PbCdSiS4 (#40) by r2SCAN+rVV10 → shear elastic modulus 22 GPa, Young's modulus E 56 GPa
sodium holmium tetrafluoride (#15) by r2SCAN0 → crystal density 5.66 g/cc